Crystal  Space group  System  Method  Remark  Result
Al$_{5}$InP$_{6}$  C222  In$_\text{P}^{0}$ center (next to 4 Al), 24 atoms/cell  r²SCAN  doubtful: the moment doesn't fit the electron count, so bands are partly filled on this k-mesh  net spin moment of the cell 0.661 μB; largest spin moment on one atom 0.136 μB
Ti5GeSb2  C2/c  In substituting for Ge, 1 in 4  SG4  doubtful: it includes the strain energy of another functional's geometry  substitution energy 1.87 eV